Computed values

pristine cobalt (0001) substrate, surface Co atom (bonded to H and 9 Co, and to C of the adsorbate; 0.1 Å above the adsorbate-free surface's top heavy atom) beside intact adsorbed AlEt3, surface coverage 1.19 nm⁻²
functional: r2SCAN ΔSCF on r2SCAN+rVV10 geometries
remark: its lab check passed, but had no case like this; partly dissociated, with a bond stretched by over 18%; at best metastable, as a reacted form is lower; about the mean of a spin-split line
XPS chemical shift of Co 2p3/2 from the substrate component: -0.10 eV
Co 2p3/2 initial-state shift vs. the substrate line: -0.16 eV
final-state relaxation term in BE(Co 2p3/2) − BE(substrate Co 2p3/2): 0.06 eV

exchange reaction WO₂(CH₃)Cl(g) + Al(CH₃)₃(g) → WO₂(CH₃)₂(g) + Al(CH₃)₂Cl(g)
functional: transition-state theory with Eckart tunneling on PBE0-D3(BJ)//ωB97X-D3(BJ)
remark: not checked against measurements; overstated, as the saddle lies below the reactants; the pair may be trapped as a complex
log₁₀ of the rate coefficient in cm³ molecule⁻¹ s⁻¹ at 100 °C in the high-pressure limit: -9.8
log₁₀ of the rate coefficient in cm³ molecule⁻¹ s⁻¹ at 200 °C in the high-pressure limit: -10.9
log₁₀ of the rate coefficient in cm³ molecule⁻¹ s⁻¹ at 300 °C in the high-pressure limit: -11.8
log₁₀ of the rate coefficient in cm³ molecule⁻¹ s⁻¹ at 400 °C in the high-pressure limit: -12.3

amorphous oxide of Ga and Zn in the atomic ratio 5:1, Ga atom (bonded to 5 O; to 4 O without the defect; 2.45 Å from the defect) at interstitial H (charge +1; as a hydroxyl; nearest metals Ga at 2.4 Å, Ga at 2.4 Å, Ga at 2.5 Å, Ga at 2.9 Å and Zn at 3.1 Å)
functional: LAK on r2SCAN geometries
remark: such values missed their lab check; a learned potential made the glass
⁷¹Ga quadrupole coupling C_Q (eQV_zz/h): 19.1 MHz

an interstitial O2 molecule in amorphous In-Zn oxide (In:Zn = 1:2)
functional: HSE06 (relaxed in HSE06)
remark: a learned potential made the glass; not checked against measurements, and a related check on crystals missed
std. dev. of the (0/-2) CTL over sites bordering voids: 0.21 eV
std. dev. of the (0/-1) CTL over sites bordering voids: 0.36 eV

a-In–Ga–Zn–O with cation ratio In:Ga:Zn = 1:4:1, Ga atom (bonded to 6 O; 3.91 Å from the defect) at interstitial H (charge +1; as a hydroxyl; nearest metals Ga at 2.4 Å, In at 2.7 Å, Ga at 3.0 Å, Zn at 3.1 Å and Ga at 3.4 Å)
functional: HSE06 on r2SCAN geometries
remark: such values missed their lab check; a learned potential made the glass
⁷¹Ga quadrupole coupling C_Q (eQV_zz/h): 17.7 MHz

Mg-doped antipolar orthorhombic Pbca Hf₀.₅Zr₀.₅O₂ with 6.25% Mg on the cation sites and 3.12% charge-compensating O vacancies on the O sites, εxx = εyy = 0% referred to the polar phase's (001) plane, this phase's own lowest-energy orientation, one SQS realization, Hf₁₅Zr₁₅Mg₂O₆₂
functional: r2SCAN+rVV10
remark: not checked against measurements
shortest pseudocubic lattice parameter: 5.045 angstrom
intermediate-length cell edge in the pseudocubic setting: 5.073 angstrom
long-axis lattice parameter of the pseudocubic cell: 5.220 angstrom

O vacancy near the interface between amorphous Al₂O₃ and monolayer WSe₂, Al₂O₃ on top, 3.2 Å into the amorphous Al2O3 from interface 1, total charge +1, reaction: H in the O vacancy → the vacancy + H on a nearby anion
functional: HISS + transition-state theory with a kT/h prefactor
remark: one path at one site in one model; an end point may not be fully relaxed; may include a change elsewhere in the stack; a higher saddle may be missing; not checked against measurements
log10(kf/s⁻¹) with zero-point energy correction at 125 °C: -27.0
log10(kf/s⁻¹) with zero-point energy correction at 400 °C: -10.4

pristine monoclinic HfO₂(001), surface Hf atom (bonded to 6 O, and to F of the adsorbate; 1.2 Å below the adsorbate-free surface's top heavy atom) beside reacted NF3 (split into N (on O) and 3 × F (on Hf)), surface coverage 0.95 nm⁻²
functional: HSE06 ΔSCF on r2SCAN+rVV10 geometries
remark: its lab check passed, but had no case like this; the surface is metastable, as it has a lower form; other products may be lower; less sure for a transition metal in a compound
XPS chemical shift of Hf 4f7/2 from the substrate component: 0.12 eV

layered hexagonal (held flat) GaN with In on 16.7% of the cation sites, clamped to the wurtzite phase's (0001) plane at +3% biaxial strain, one quasi-random Ga40In8N48 cell
functional: HSE06 on r2SCAN+rVV10 geometries
remark: this method missed its lab check
calculated VBM–CBM gap (counting any defect levels): 2.4 eV

ordered Mg₀.₁₂₅Zn₀.₈₇₅Se (F4̄3m, #216), Clᵢ defect, alloy with ordered site occupancies
functional: r²SCAN
shortest Cl–Zn separation, defect charge +1: 2.40 angstrom
shortest Cl–Mg separation, defect charge -1: 2.36 angstrom

oxygen-vacancy–sulfur complex near the interface of an amorphous Al₂O₃ film on amorphous InGaZnO₄, in the amorphous Al₂O₃, 5.1 Å away from interface 1
functional: r²SCAN
remark: one site in one model; the glass itself may hold the carrier; the passivant doesn't stay bonded at the defect; the defect moves or rebonds away from this site; includes a wider rearrangement of the stack; an unsure charge correction; the same calculation in HSE06 missed its lab check
trap energy ET − EV for the +6/+4 transition, with respect to the a-InGaZnO₄ valence band: 0.38 eV

diamond (carbon), Cᵢ defect, spin-polarized, total moment 1 μB at charge state -1 and 0 μB at charge state -2, not the lowest-energy structure but a metastable one at charge state -2
functional: DD-r2SCAN
remark: one charge would lose its carrier to a band; such barriers missed their lab check, and real ones can be far lower
Eb,n (classical, CC diagram, q = -1 before capture): 0.04 eV
electron capture barrier from Marcus theory (initial charge state -1): 0.04 eV

the reaction H2O* → OH* + H* on Rh(211) precovered with 1.7 hfac per nm², 1.78 nm² cell, hfac: hexafluoroacetylacetonate
functional: RPBE//rev-vdW-DF2
remark: the layer has a lower arrangement that the search missed; counts from the reactant's rearranged layer; the search may have missed a lower arrangement of the layer; the clean surface's cell may differ in width
change in transition-state energy from the clean surface, with both energies relative to the gas: -0.04 eV

amorphous oxide of In and Zn in the atomic ratio 2:1, O atom (bonded to 2 In and 1 Zn at 1.98 to 2.16 Å), defect-free quenched configuration #4
functional: r²SCAN
remark: such values missed their lab check; a learned potential made the glass
C_Q (e²qQ/h) of ¹⁷O: 5.40 MHz
electric-field-gradient (EFG) asymmetry η: 0.40

rutile (TiO₂)_16 cell with Zn occupying 1 of the Ti sites and 1 of the interstitial sites, lowest-energy configuration in the search, zero-stress geometry, symmetry Cm, a ≤ b along the parent rutile axes
functional: GGA-PBEsol
remark: not checked against measurements; the rutile cell can't hold a distortion that may lower it; undoped rutile TiO2 comes out much too soft; includes local shifts around the defects
mean polar displacement Δ_Ti along a: 0.039 angstrom
average polar shift of Ti in the b direction: 0.012 angstrom
mean polar displacement Δ_Ti along c: 0.000 angstrom
ionic polarisation using formal charges: 4.0 μC/cm²

SiH₃Cl* → SiH₂Cl* + H*, Ni/Si-terminated NiSi(111), 1.9 Me-amd nm⁻² precoverage, 1.54 nm² cell, Me-amd: N,N'-dimethylacetamidinate
functional: optB88-vdW//rev-vdW-DF2
remark: the same calculation in rev-vdW-DF2 missed its lab check on clean surfaces' barriers; an adsorbed state may be short-lived; the layer rearranges into a higher form than its reference, and a lower one may exist; the search may have missed a lower arrangement of the layer; the barrier may be too low, as DFT didn't follow the whole path; getting through the layer probably has a higher barrier
forward barrier Ea,fwd, referenced to the adsorbed reactant: 0.26 eV

N diffusion along the coincidence interface of Rh(111) with O-terminated α-quartz SiO₂(0001), commensurate 13:4 interface supercell, rotated 13.9°, SiO₂ strained -1.5%/-1.5%
functional: r²SCAN
remark: this method missed its lab check; an idealized interface; some host atoms leave their sites in the lowest form
total activation energy for diffusion along [1̄01]: 1.03 eV
total activation energy for diffusion along [12̄1]: 1.03 eV
activation energy in the easiest direction minus the bulk value: -0.21 eV
lowest grain-boundary diffusion activation energy relative to bulk, including the segregation energy: -1.31 eV

scission of surface-bound CH₃OH into surface-bound CH₃ and OH on Mo(110) predosed with I to 6.2 atoms/nm², cell cross-section 1.12 nm^2
functional: RPBE//rev-vdW-DF2
remark: not checked against measurements
ΔE_rxn (species adsorbed separately): -0.87 eV

W on the Ni site at the coincidence interface between NiAl(110) and O-terminated α-quartz SiO₂(0001), most open Ni site, solute density 1/1.74 nm⁻², coincidence cell 15:8, twist 30°, ε(SiO₂) = 2.9%, 0.8%
functional: r²SCAN
remark: not checked against measurements; an idealized interface, with no sites tried inside the SiO2; the partner has distorted
segregation energy relative to a substitutional site in bulk NiAl (negative = favorable segregation): 0.12 eV

Si dangling bond (Si_2O≡Si•) near the interface of the HfO₂/SiO₂ stack with Si(001) (model 2), 0.5 Å into the Si from interface 1, the upper (001) face of Si against SiO2, total charge -1, reaction: Si-H + H in a bond of the channel → bare Si + H2
functional: r²SCAN
remark: one path at one site in one model; the bonds that change differ from those named; an end point may not be fully relaxed; the products have a lower arrangement; the same calculation in HSE06 missed its lab check
reverse energy barrier: 0.96 eV

amorphous oxide of Ga and Zn in the atomic ratio 1:5, Zn atom (bonded to 3 O and 1 H; to 4 O without the defect; 1.61 Å from the defect) at an O vacancy holding one H (charge +1; as H on metal; the missing O was bonded to 4 Zn; nearest metals Zn at 1.6 Å, Zn at 2.0 Å, Zn at 2.1 Å, Zn at 2.9 Å and Zn at 3.5 Å)
functional: r²SCAN
remark: not checked against measurements; a learned potential made the glass; without the cell's charged background, about 0.2 eV higher per unit of positive charge; with the core hole its sign may differ
initial-state ΔBE(Zn 1s) vs. the Zn mean in the defect-free film: 0.58 eV
Zn 1s BE shift (initial state only, same atom, defective minus pristine): 0.43 eV

rutile (titanium(IV) oxide), W_Ti defect, total magnetic moment 1 μB for q = +1 and 2 μB for q = 0
functional: HISS + one-dimensional multiphonon theory with HSE06 coupling
remark: depends on the cell's size; from an extrapolated curve; other routes probably dominate; such values missed their lab check badly, and real capture can be far faster
direct nonradiative multiphonon electron capture cross section at T = 300 K, initial charge state +1: 8.1e-16 cm²

gas-phase ligand exchange Ti(CH3)2Cp2 + SiH3N(CH3)2 → Ti(N(CH3)2)(CH3)Cp2 + SiH3CH3
functional: transition-state theory with Eckart tunneling on PW6B95-D3(BJ)//ωB97X-D3(BJ)
remark: not checked against measurements
log₁₀ of the rate coefficient in cm³ molecule⁻¹ s⁻¹ at 100 °C in the high-pressure limit: -37.8
log₁₀ of the rate coefficient in cm³ molecule⁻¹ s⁻¹ at 200 °C in the high-pressure limit: -33.7
log₁₀ of the rate coefficient in cm³ molecule⁻¹ s⁻¹ at 300 °C in the high-pressure limit: -30.9
log₁₀ of the rate coefficient in cm³ molecule⁻¹ s⁻¹ at 400 °C in the high-pressure limit: -29.0

an N dangling bond (backed by two Si) near the interface of Si4O5N2 on Si(001), 3.7 Å into the amorphous Si4O5N2 from interface 2, total charge +1, reaction: N-H → bare N + H on a nearby anion
functional: r2SCAN + transition-state theory with a kT/h prefactor
remark: one path at one site in one model; the products have a lower arrangement; a carrier stays in the bands, so the reacting atoms have another charge; not checked against measurements
log10(k_rev/s⁻¹) with zero-point energy correction at 125 °C: 9.4
log10(k_rev/s⁻¹) with zero-point energy correction at 400 °C: 11.1

the Σ3 (111)[1-10] symmetric tilt grain boundary in fcc Au, pulled along its normal at 0 K with the lateral lattice held, 12-site bicrystal 2.9 Å across at its narrowest with boundaries 14 Å apart, 450 eV cutoff, strain counted from the clean bicrystal's length, tension positive
functional: GGA-PBEsol
normal component of stress at 0% extension: 0.2 GPa
normal component of stress at 3% extension: 6.0 GPa
normal component of stress at 6% extension: 10.0 GPa
normal component of stress at 9% extension: 12.9 GPa
normal component of stress at 12% extension: 15.0 GPa
normal component of stress at 12.75% extension: 12.5 GPa

InP (indium monophosphide) (F4̄3m, #216), In primary knock-on atom (PKA), PKA bonded to 4 P, 144-atom supercell, T = 0 K, recoil about 3° off [1̄1̄1̄] and 68° from the direction to a bonded neighbor, impact parameter 2.2 Å with the P atom 4.4 Å ahead
functional: r2SCAN molecular dynamics
remark: may be off, as a trajectory didn't conserve energy well
largest single-atom E_kin excluding the struck atom, following a recoil of 9.95 eV: 0.7 eV
largest single-atom E_kin excluding the struck atom, following a recoil of 10.9 eV: 0.6 eV

V₂AlC (vanadium aluminium carbide) (P6₃/mmc, #194), Nb diffusion via vacancies, replacing aluminum, with an aluminum-site vacancy as its partner
functional: r²SCAN
local magnetic moment on Nb in the most stable configuration: 0 Bohr magnetons
ground-state relaxation volume: 2.8 Å3
minimum Nb-V distance in the ground state: 2.74 angstrom
minimum Nb-Al distance in the ground state: 2.88 angstrom

outward diffusion of O at the Si/Ti-terminated TiSi(210) surface, axes b < c < a, 1.0 O atoms/nm², from its most stable site up to 2.15 Å deep to that on the surface
functional: r2SCAN+rVV10 + harmonic transition-state theory on rescaled rev-vdW-DF2 geometries and vibrations
remark: not checked against measurements; a host atom moved far off its site
base-10 logarithm of the rate constant in s⁻¹ at 200 °C: 6.2
base-10 logarithm of the rate constant in s⁻¹ at 300 °C: 7.3
base-10 logarithm of the rate constant in s⁻¹ at 400 °C: 8.1

amorphous-phase Hf₂Si₂O₅N₂, reaction Si-N + H2 → Si-H + H-N of one molecule with one Si-N bond, at one 1.74 Å bond picked as typical, with the attacked Si bonded to 1 O and 3 N, and the leaving N to 2 Si and 1 Hf at angles of 91° and 138° to the bond, with the molecule beside it, before it reacts
functional: r2SCAN+rVV10
remark: a learned potential made the glass
Bader charge on Si at the site of attack: 3.12 e
QTAIM charge of the leaving N atom: -2.10 e
Bader charge on the attacking H atom of the molecule: 0.07 e
QTAIM charge of the transferred H atom: -0.08 e

vacancy-compensated N-doped Hf₀.₅Zr₀.₅O₂ in the antipolar Pbca phase (anion sites 3.12% N, O sites 1.56% vacant), εxx = εyy = 0% referred to the polar phase's (111) plane, this phase's own lowest-energy orientation, one SQS realization, Hf₁₆Zr₁₆O₆₁N₂
functional: GGA-PBEsol
remark: not checked against measurements
calculated VBM–CBM gap (counting any defect levels): 3.3 eV

GaSb (gallium(III) antimonide) (F4̄3m, #216), substitutional Si on the Ga site at the Sb-core 30° Shockley partial, Burgers vector 1/6⟨112⟩, line along ⟨110⟩, glide plane (111), core structure: glide set, with its core atoms paired along the line, one defect per 17.3 Å of line
functional: r²SCAN
remark: this method missed its lab check in Si; includes the potential of a charged line, which depends on the cell
defect–dislocation binding energy at EF = EV + 0.09 eV, positive for attraction: 0.05 eV
defect–dislocation binding energy at EF = EV + 0.36 eV, positive for attraction: 0.23 eV

amorphous In-Ga-Zn oxide (In:Ga:Zn = 3:2:1), O atom (of those within 4 Å) whose 1s level changes most at an O vacancy (charge 0)
functional: r2SCAN with half a core hole
remark: such values missed their lab check; a learned potential made the glass; some sites may ionize in a larger cell; some sites aren't minima in HSE06; some sites include a lasting rearrangement of the glass
mean O K-edge absorption onset over 32 sites (cross-section threshold 0.25 Mb, 1 eV broadening, calibrated to the measured ZnO peak): 531.54 eV
lowest O K-edge XAS onset energy among 32 sites (at a cross section of 0.25 Mb, broadened by 1 eV, aligned to the experimental ZnO peak): 529.92 eV
highest O K-edge XAS onset energy among 32 sites (at a cross section of 0.25 Mb, broadened by 1 eV, aligned to the experimental ZnO peak): 532.82 eV
standard deviation (1σ) of the O K-edge absorption onset over 32 sites: 0.67 eV
average O K-edge XAS onset for the 7 atoms with 2 In and 1 Ga nearest neighbors (σ_abs = 0.25 Mb, 1 eV broadening, calibrated against the measured peak of ZnO): 531.56 eV
O K-edge XAS onset energy averaged over the 3 sites coordinated by 3 In (at a cross section of 0.25 Mb, broadened by 1 eV, aligned to the experimental ZnO peak): 530.75 eV